Q: What does r²SCAN give for CoNi2Cu in Pmmm?
A: The volume is 10.8 Å³/atom.